1. YZrCu2Sn2 (P-6m2): r2SCAN meta-GGA lowest optical phonon at the zone centre (negative if imaginary) 95.64 cm⁻¹
2. HPbSeCl (C2/m), -1.5% biaxial strain in the (001) plane: r2SCAN+rVV10 energy relative to the unstrained cell 0.371 meV/atom, mean in-plane stress, positive in tension -0.111 GPa